First-principles data

r²SCAN0 run on monoclinic Zn8Mg2Se8TeS (C2) (remark: doubtful: it includes the strain energy of another functional's geometry) finished: ΔE_mix vs. Imm2 MgZn4Se4Te and Imm2 MgZn4Se4S = 0.818 meV per atom